Calculated properties

1. NbPd₆Pt₂ (C2/m, #12): DFT (r2SCAN) Nb 4d partial density of states at the Fermi level per eV per Nb atom 0.54, Pd 4d partial density of states at the Fermi level per eV per Pd atom 0.61, Pt 5d partial density of states at the Fermi level per eV per Pt atom 0.70
2. TbNiIn (P6̄2m, #189): DFT (r2SCAN) DOS(E_F) 0.93 per eV per atom
3. Mg₂Pd₉Sb (P4/mmm, #123): DFT (r2SCAN) nearest-neighbour bond length d(Mg–Pd) 2.76 angstrom, minimum Pd–Pd interatomic distance 2.78 angstrom, nearest-neighbour bond length d(Pd–Sb) 2.81 angstrom
4. TlBeF₃ (Pnma, #62): DFT (r2SCAN) average Bader volume of Tl 29.2 Å³, average Bader volume of Be 1.3 Å³, average Bader volume of F 15.5 Å³